First-principles data

When a C atom (bonded to 3 Si at 1.78 to 1.79 Å; 0.0 Å from the defect's centre; 0.9 Å into the 4H-SiC from the interface at the C face (000-1) of 4H-SiC) at a C dangling bond (backed by three Si) (charge -1; 0.9 Å into the 4H-SiC from the interface at the C face (000-1) of 4H-SiC) in a stack of model 4 of a 4H-SiC slab with SiO2-covered polar surfaces is calculated with PBEsol ΔSCF on HSE06 geometries (remark: atoms' shifts narrowly missed their lab check; one small model of the interface), the C 1s XPS chemical shift from the mean binding energy in the defect-free 4H-SiC interior is -1.92 eV, the carbon 1s chemical shift excluding final-state screening, referred to the average photoemission line inside the defect-free SiC (4H polytype) is -1.87 eV and the core-hole relaxation contribution to the C 1s chemical shift vs. the defect-free 4H-SiC interior average is -0.05 eV.
We ran r2SCAN with HSE06 band edges on Sb on Se's site in zinc-blende ZnSe [F-43m] (in the growth that favours it most, with chemical potentials relative to the elements of -0.15 eV for Sb and -1.7 eV for Se) (remark: not checked against measurements) and found that its formation energy at the VBM for charge state +1 is 0.77 eV, its formation energy at the VBM for charge state -1 is 2.31 eV and its formation energy (E_F = E_g/2) is 1.10 eV.
We ran LAK + Boltzmann transport with a constant relaxation time on tetragonal Ta5Ni4P4 [I4/m, no. 87] (r²SCAN geometry) (remark: the same calculation in r2SCAN missed its lab check on Hall coefficients for a constant mean free path) and found that its ordinary R_H at 295 K (H ∥ a, low-field limit, negative if electron-like) is 2.18 ×10⁻¹⁰ m³/C, its ordinary part of the weak-field Hall coefficient at 295 K for H//c (R_H < 0 if electron-like) is 0.570 ×10⁻¹⁰ m³/C and its 295 K ordinary Hall coeff. (low field, avg. over directions, − for electrons, + for holes) is 1.65 ×10⁻¹⁰ m³/C.
When tetragonal-phase (P4mm) PbTiO3(001) with SrO-terminated SrMoO3(001) top and bottom contacts shorted together (t_FE = 17 cation layers, TiO2-terminated, cubic perovskite SrMoO3 strained to the FE lattice, sharp interfaces, single domain) is calculated with r2SCAN+rVV10 (remark: not checked against measurements; carriers spilled into the film in r2SCAN+rVV10, so barriers and fields reflect a pinned band edge, not the interface), the out-of-plane polarization of the mid-film structure, evaluated at zero field is 66.6 μC/cm2.
We ran r2SCAN+rVV10 on rutile SnO2(110) pre-fluorinated to 4.7 terminal and 4.7 bridging F per nm², with 0.8 HF per nm² subsequently adsorbed (surface area of 1.29 nm² per cell) (remark: from a provisional projection; sensitive to the slab's thickness) and found that its mean F-H ICOHP for added fluorine bonded to 1 H is -9.25 eV and its ICOBI_avg (F–H) for added F with 1 F–H bonds is 0.67.
When InAs (F-43m) with Se replacing 1.56% of the As atoms (2.8×10²⁰ cm⁻³) (periodic dopant array, charge state q = 0, cell fixed to the undoped r2SCAN+rVV10 lattice, no SOC) is calculated with LAK on r2SCAN geometries (remark: the same calculation in HSE06 missed its lab check), the band-filling shift of the absorption edge for as many electrons in the rigid bands of the dopant-free host is 1.153 eV, the Drude effective mass of the dopant-free host with as many conduction electrons, modelled with rigid bands is 0.242 mₑ and the unscreened ħω_p (undoped host, rigid bands, same electron concentration) is 1.26 eV.
When P-doped 2H-MoS2 (P63/mmc) with 1% of S sites substituted (3.7×10²⁰ cm⁻³) (bulk layered host at its undoped r2SCAN+rVV10 lattice constants, regularly spaced neutral dopants, without spin-orbit effects) is calculated with LAK on r2SCAN+rVV10 geometries (remark: the same calculation in HSE06 missed its lab check), the m*_h,opt is 0.813 mₑ and the bare free-carrier plasmon energy is 0.791 eV.
We ran r2SCAN+rVV10 on Y–Sc co-doped polar o-phase HfO2 (Pca2_1) with Y on 6.25% and Sc on 6.25% of cation sites, compensated by vacancies on 3.12% of O sites (no applied stress, one quasirandom Hf28Y2Sc2O62 supercell, single-domain homogeneous reversal, Pbcm-mediated, O crossing from one side of the cation planes to the other) and found that its mean anion displacement relative to the cations is 0.746 angstrom and its path-averaged Z* per anion is -2.02 e.